DFT results

Task: estimate the r²SCAN result for Cu7Ag [Cmmm].
Answer: plasma frequency 8.88 eV, √⟨v_F²⟩ 11.4 ×10⁵ m/s, ρ·λ 7.24 ×10⁻¹⁶ Ω m², lowest free-carrier plasma energy 8.83 eV, maximum plasma frequency 8.92 eV and product of resistivity and electron mean free path along the most favourable axis 7.15 ×10⁻¹⁶ Ω m²

Task: estimate the r²SCAN result for cubic FeNiRhCu [F$\bar{4}$3m].
Answer: plasma frequency 4.77 eV, √⟨v_F²⟩ 5.70 ×10⁵ m/s, ρ·λ 14.3 ×10⁻¹⁶ Ω m² and transport spin polarization P$_{t}$ 65 %

Task: estimate the r²SCAN result for Ag2Zn4Ga5 [C2/m].
Answer: plasma frequency 5.92 eV, √⟨v_F²⟩ 9.08 ×10⁵ m/s, ρ·λ 13.8 ×10⁻¹⁶ Ω m², lowest free-carrier plasma energy 4.51 eV, maximum plasma frequency 7.06 eV and product of resistivity and electron mean free path along the most favourable axis 10.4 ×10⁻¹⁶ Ω m²

Task: estimate the r2SCAN+rVV10 result for monoclinic Pt$_{2}$IrS$_{6}$ [C2/m].
Answer: plasma frequency 1.79 eV, √⟨v_F²⟩ 2.23 ×10⁵ m/s, ρ·λ 39.2 ×10⁻¹⁶ Ω m², lowest free-carrier plasma energy 1.13 eV, maximum plasma frequency 2.31 eV and product of resistivity and electron mean free path along the most favourable axis 24.9 ×10⁻¹⁶ Ω m²